formula & space group & system & method & result & expt. \\
\hline
TiPtCu2 & P4/mmm & on the lattice of HfPtCu2 & SCAN & electronic DOS in a window of about ±0.2 eV centered on the Fermi energy 0.866 states/eV per atom; Fermi velocity averaged over the Fermi surface 3.508 10⁵ m/s; spin polarisation of the electronic states near the Fermi level 20.41 %; maximum site-projected spin moment 0.574 Bohr magnetons & - \\
MgZn7S4Se4 & P3m1, No. 156 & - & PET-OMat-S (machine-learned potential) & lowest q = 0 optical phonon frequency ν_opt (minus sign if imaginary) 26.87 cm^-1; direction-averaged lattice contribution to the thermal conductivity at 300 K 8.741 W/mK; lattice thermal conductivity perpendicular to the c axis at 300 K 9.819 W/mK; c-axis κ_lat at 300 K 6.585 W/mK; orientation-averaged phonon thermal conductivity at 300 K for isotopically pure material 9.055 W/mK & - \\
tetragonal thallium indium ditelluride & - & - & HSE & calculated energy gap 1.17 eV & band gap = 0.86 eV (indirect) \\
ZnAlPO & Pca2_1, No. 29 & - & SevenNet-l3i5 (machine-learned potential) & formation enthalpy -1.04 eV per atom & - \\